- Si$_{0.5}$Ge$_{0.5}$(100)-(2×1):Cl surface with one Cl bonded to each dimer atom, one impact of a neutral 50 eV Ar atom, incident at 55° from the normal, on a line that passes 1.64 Å from Cl 2.0 Å above the top and 1.44 Å from Cl 1.9 Å above the top, slab at 0 K, at the moment of the greatest force on the projectile: r2SCAN+rVV10 on r2SCAN geometries (remark: not checked against measurements; one trajectory, not a mean) E$_{pot}$ relative to the resting slab plus the isolated projectile 12.06 eV
- SiO$_2$/Si(110), Si dangling bond (backed by three O) with B in place of the Si (charge 0; 4.1 Å into the amorphous SiO2 from the interface; nearest its centre are B at 0.0 Å, O at 1.4 Å and O at 1.4 Å) in a stack: PBEsol on HSE06 geometries (remark: atoms' shifts narrowly missed their lab check; one small model of the interface) initial-state O 1s core-level shift (CLS) in binding energy due to the defect for a single atom at 1.4 Å from its centre (lower in value of 2 inequivalent sites there) 0.08 eV, defect-induced O 1s XPS binding energy shift in the initial-state approximation, averaged over the 2 atoms forming the higher-valued of 2 sets located 1.4 Å from the center of the defect 0.16 eV, defect-induced initial-state Si 2p core-level shift for one atom 2.7 Å from the defect center 0.08 eV, defect-induced initial-state Si 2p core-level shift for one atom 2.8 Å from the defect center 0.08 eV, defect-induced initial-state Si 2p core-level shift for one atom 2.9 Å from the defect center 0.03 eV, defect-induced O 1s XPS binding energy shift in the initial-state approximation, averaged over 2 atoms located 3.3 Å from the center of the defect 0.01 eV
- isolated Ir adatom on Pt(111) under 3% biaxial tensile strain: r2SCAN+rVV10 (remark: not checked against measurements; functionals disagree on its spin; the slab's magnetism may be an artefact) adatom migration barrier for hopping in the most favourable direction 0.655 eV, energy barrier for the exchange mechanism with a surface atom 0.736 eV
- Si(CH$_3$)$_4$ + GeH$_4$ → SiH(CH$_3$)$_3$ + GeH$_3$CH$_3$ TS (ligand exchange, gas phase), singlet path: ωB97X-D3(BJ) forming Ge–C bond length 2.35 angstrom, Mayer bond order of the forming Ge-C bond 0.45
- hexagonal lanthanum sesquioxide, Y at the La position adjacent to a missing O atom (YLa–VO), charge -1, spin 1/2, on the O site with 6 La at a mean 2.73 Å, about C1 symmetry, nucleus: Y with 6 O at 2.22 to 3.05 Å, part of the defect, 5.19 Å from the atom with the most spin: PBEsol on HSE06 geometries (remark: this charge is never the stable one; the defect's images may have set the spin's place) Voronoi spin population of the atom 0.070 electrons
- In-Ga-Zn oxide (amorphous, 2:3:1 metal atomic ratio), O atom (bonded to 1 In and 2 Ga; to 2 In and 2 Ga without the defect; 3.60 Å from the defect) at interstitial H (charge -1; as H on metal; nearest metals In at 1.8 Å, Ga at 1.9 Å, In at 2.5 Å, Zn at 2.6 Å and In at 3.2 Å): LAK on r2SCAN geometries (remark: such values missed their lab check; a learned potential made the glass; usually not the lowest form at this charge) nuclear quadrupole coupling constant C_Q of ¹⁷O 4.71 MHz
- gas-phase dissociative ionization e⁻ + SbCl3(PMe3) → SbCl2(PMe3)⁺ + Cl + 2 e⁻: PBE0-D3(BJ)//ωB97X-D3(BJ) (remark: not checked against measurements) minimum energy thermochemically required for the reaction at 0 K 9.18 eV
- BAs (boron monoarsenide) [#216], under a constant hydrostatic pressure of 4 GPa, in shear on (111) along [11-2], other stresses relaxed, stress and strain counted from the hydrostatic state: DFT-r2SCAN volumetric strain at a shear strain of 21% -0.3 %, volumetric strain at a shear strain of 24.5% -0.6 %, volumetric strain at a shear strain of 28% -0.9 %, volumetric strain at a shear strain of 31.5% -1.2 %, volumetric strain at a shear strain of 35% -1.6 %, volumetric strain at a shear strain of 38.5% -2.0 %
- cleavage of Ta(CH$_3$)$_3$Cl$_2$* into Ta(CH$_2$)(CH$_3$)$_2$Cl$_2$* + H* on a TaSi$_2$(10$\bar{1}$2) slab terminated by Si and pre-covered by 3.9 N(CH$_3$)$_2$ per nm², 1.53 nm² cell: harmonic transition-state theory on RPBE//rev-vdW-DF2 (remark: the surface itself rearranges; the layer rearranges into a higher form than its reference, and a lower one may exist; getting through the layer probably has a higher barrier; may be too fast, as any rise to the separated fragments isn't counted; the reactant is unbound in this method, so this means little) log10(k$_f$/s⁻¹) at 200 °C -35.9, log10(k$_f$/s⁻¹) at 300 °C -28.3, log10(k$_f$/s⁻¹) at 400 °C -22.9
- h-BN-like Zn$_{0.67}$Mg$_{0.33}$O with 4.17% Sn and 4.17% compensating vacancies on the cation sublattice, constrained to be planar, stress-free, one quasi-random Zn28Mg16Sn2O48 cell: DFT-PBEsol (remark: the same calculation in HSE06 missed its lab check) calculated E$_g$ (counting any defect levels) 1.3 eV
- first intermediate in the aqueous cleavage of the Si-N bond of Si(NH2)2-NH in the ring Si(NH2)2NH(SiH2NH)3 (a cluster model of silicon nitride) by H3PO4, 3 further explicit waters, etchant at 1 mol/L, associative path; at this point: adduct: ωB97M-V/SMD//B3LYP-D4 bond order (Wiberg) of the Si–N linkage to the departing fragment 0.67, q$_{IAO}$(central Si) 1.71 e, IAO partial charge of the leaving nitrogen atom -1.15 e, WBI of the newly formed Si–O bond 0.48
- gas-phase dissociative ionization e⁻ + Ti(NHtBu)(OMe)3 → Ti(OMe)3 + NHtBu⁺ (rearranged) + 2 e⁻: ωB97M-V//ωB97X-D3(BJ) (remark: not checked against measurements) minimum energy thermochemically required for the reaction at 0 K 8.06 eV
- amorphous In-Ga oxide (In:Ga = 3:1), O atom (bonded to 4 In; 2.79 Å from the defect) at an O vacancy holding one H (charge +1; as H on metal; the missing O was bonded to 3 In and 1 Ga; nearest metals In at 2.0 Å, In at 2.4 Å, Ga at 2.5 Å, In at 2.6 Å and In at 2.8 Å): HSE06 on r2SCAN geometries (remark: such values missed their lab check; a learned potential made the glass; includes a lasting rearrangement of the glass) nuclear quadrupole coupling constant C_Q of ¹⁷O -2.72 MHz
- Ce dopant on the Hf site at the 180° (010) domain wall in orthorhombic Pca2_1 Hf$_{0.5}$Zr$_{0.5}$O$_2$, with the tetragonal pattern kept and the polar layers in register, cations ordered in planes that alternate along c, charge 0, defect at (0, 0, 0) of the non-polar parent's cell, one defect per 53 Å² of wall: r2SCAN on r2SCAN+rVV10 geometries (remark: not checked against measurements; the wall slides freely from some places) energy of attraction between the defect and the domain wall (negative if they repel) 0.226 eV
- InGaZnO4 [P2/m], W on In's site next to interstitial F, with its cations ordered, on the In site with 6 O neighbours at a mean 2.19 Å, net spin 0 μB at charge +2 and 1 μB at charge +1, in a metastable form at charge +1: HISS (remark: this method missed its lab check) trap level E$_t$ − E$_v$ (2+/+) 2.74 eV, trap depth E$_c$ − E$_t$ (2+/+) 1.31 eV
- Ga segregant at the N-terminated Cu(111)/TiN(111) coincidence interface, one solute atom per 0.66 nm², matched at 4:3 surface cells, rotated by 30°, TiN strained by -2.4% and -2.4%: DFT-PBEsol (remark: not checked against measurements; an idealized interface, with no sites tried inside the TiN) solute binding energy at the most stable site relative to a substitutional site in bulk Cu, negative if bound 0.00 eV
- amorphous HfO$_2$ with 6.7 OH groups/nm², Cl atom (bonded to Hf of the surface) of reacted SiMeCl3 (split into CH3Cl2Si (on O) and Cl (on Hf)), coverage 0.84 per nm²: PBEsol ΔSCF on r2SCAN+rVV10 geometries (remark: not checked against measurements; one small patch, and a learned potential made the glass; other products may be lower) core-level Cl 2p3/2 binding-energy shift (relative to Cl bonded to Si in gaseous SiMeCl3) -4.11 eV
- In-Ga-Zn oxide (amorphous, 1:3:6 metal atomic ratio), O atom (bonded to 4 Zn; 2.88 Å from the defect) at an O vacancy (charge +2; the missing O was bonded to 1 Ga and 3 Zn; nearest metals Zn at 2.0 Å, Zn at 2.5 Å, Zn at 2.8 Å, Zn at 2.8 Å and Ga at 3.0 Å): DFT-r2SCAN (remark: not checked against measurements; a learned potential made the glass; includes a lasting rearrangement of the glass; without the cell's charged background, about 0.2 eV higher per unit of positive charge; with the core hole its sign may differ) initial-state contribution to the O 1s binding energy shift from the average over O atoms in the defect-free film 0.02 eV, defect-induced initial-state shift in the O 1s binding energy of the same atom 0.19 eV
- Si diffusion along the coincidence interface of Mo(110) with Si-terminated 3C-SiC(111), matched at 6:5 surface cells, rotated by 19.5°, SiC strained by 2.3% and 0.2%: DFT-PBEsol (remark: the same calculation in r2SCAN missed its lab check; an idealized interface) ΔE$_{sub}$ of Si relative to the most stable Si state there 0.00 eV
- gas-phase dissociative ionization e⁻ + RuH(iPr-amd)(CO)2 → Ru(iPr-amd)(CO)2 + H⁺ + 2 e⁻, iPr-amd: N,N'-diisopropylacetamidinato: PBE0-D3(BJ)//ωB97X-D3(BJ) (remark: not checked against measurements) minimum energy thermochemically required for the reaction at 0 K 16.34 eV
- low-quartz SiO$_2$(0001) with 9.7 geminal silanol groups per square nanometre, one impact of a neutral 25 eV Ar atom, incident along the normal, on a line that passes 1.53 Å from O at the top and 1.77 Å from H 0.1 Å below the top, slab at 0 K, depths below the host's highest atom, negative above it: r2SCAN molecular dynamics (remark: the total energy wasn't well conserved; one trajectory, not a mean) kinetic energy carried by the projectile 1.2 fs into the trajectory 25.01 eV, kinetic energy carried by the projectile 7.1 fs into the trajectory 24.90 eV, kinetic energy carried by the projectile 13 fs into the trajectory 24.06 eV, kinetic energy carried by the projectile 19 fs into the trajectory 21.22 eV, kinetic energy carried by the projectile 25.3 fs into the trajectory 16.96 eV, kinetic energy carried by the projectile 32.4 fs into the trajectory 9.66 eV
- near-interface O_i at the GaN(1$\bar{1}$00)/SiO$_2$ interface, 5.4 Å into the GaN from interface 1, bonded to 4 Ga at charge +2, bonded to 1 Ga + 1 N at charge 0: DFT-HSE06 (remark: one site in one model; includes a wider rearrangement of the stack; the defect moves or rebonds away from this site; this method missed its lab check; includes rebonding) vertical transition level relative to the valence band maximum of GaN, q = 0 → +1 -0.26 eV, Franck-Condon relaxation energy in charge state +1 after the vertical transition from 0 1.67 eV, mass-weighted distortion ΔQ (+1/0) 12.0 amu^½ Å
- unpassivated β-Ga$_2$O$_3$ (010) surface, etch step Cl2(g) → Cl (on 1 O) + Cl (on 2 Ga), with the surface's O-Ga formed (Cl2 breaking its Cl-Cl bond), 1.37 nm² cell: HSE06-D3(BJ)//r2SCAN+rVV10 (remark: not checked against measurements; the surface is metastable, as it has a lower form) adsorption energy E$_{ads}$ before reaction (negative = exothermic) -0.69 eV, product energy relative to the separated reactants -1.61 eV
- gaseous YOBr, name: bromooxoyttrium: binary-encounter-Bethe (BEB) theory on G0W0 levels//ωB97X-D3(BJ) (remark: not checked against measurements) total electron impact ionisation cross-section at 10 eV 0.0996 Å², total electron impact ionisation cross-section at 12 eV 1.42 Å², total electron impact ionisation cross-section at 15 eV 3.53 Å², total electron impact ionisation cross-section at 20 eV 6.14 Å², total electron impact ionisation cross-section at 30 eV 9.13 Å², total electron impact ionisation cross-section at 50 eV 11.4 Å²